| formula | space group | functional | remark | me* [m0] |
|---|---|---|---|---|
| GaHI | Immm, orthorhombic | r2SCAN | doubtful | 0.35 |
| Rb2NaAgTiTe4 | C222, orthorhombic | HLE17 | - | 1.92 |
| ordered AgBa0.5Sr0.5Sb | P-4m2, tetragonal | LDA | - | 0.07 |
| SrSnS3 | R-3c, rhombohedral | LDA (VWN) | - | 0.50 |
| MgLiCuSnSe4 | I-4, tetragonal | HSE06 | - | 0.19 |
| Cs2AcLaS3O | Pm, monoclinic | PBEsol | - | 0.64 |
| Rb2NbSeBr5 | I4mm, tetragonal | PBEsol | doubtful | 1.17 |
| KHfF5 | Immm, orthorhombic | BLYP+U | doubtful | 2.75 |
| NaLa2TaS4O2 | P1, triclinic | r²SCAN+D3(BJ)-ATM | doubtful | 1.02 |
| SiPtO4 | I41md, tetragonal | SG4 | - | 0.53 |
| MgSnP2O8 | C2/m, monoclinic | LDA | - | 0.56 |
| ordered In0.6Ga0.4As0.4P0.6 | R3m, rhombohedral | r2SCAN | - | 0.06 |
| CdGeTeO6 | P312, trigonal | AK13 | - | 0.37 |
| BeCd4S2Se3 | R3m, rhombohedral | PBEsol | - | 0.10 |
| CsRbTeF6 | P3, trigonal | vdW-DF3-opt1 | doubtful: it relaxed to a cell whose proportions differ from the given one's by over 8% | 6.21 |
| La2Pb2SO3Cl2 | Pm, monoclinic | PBEsol | - | 0.80 |
| ordered Ba0.25Sr0.25Ca0.5O | P4/mmm, tetragonal | r2SCAN | - | 0.55 |
| Mg3BeSe4 | P-43m, cubic | PBEsol | - | 0.19 |
| LuAs2O4Cl | P4/mmm, tetragonal | PBEsol | - | 0.25 |
| LiCaTeI | R3m, rhombohedral | PBEsol+D3(BJ) | doubtful | 0.79 |
| Ca2Cu4SeS3 | Cm | r²SCAN-L | - | 0.20 |
| SrS3 | P-421m, tetragonal | r2SCAN | - | 0.66 |
| LaScCS | R3m, rhombohedral | MS-PBEl | - | 0.49 |
| SrCO3 | Imm2, orthorhombic | PBEsol | - | 0.60 |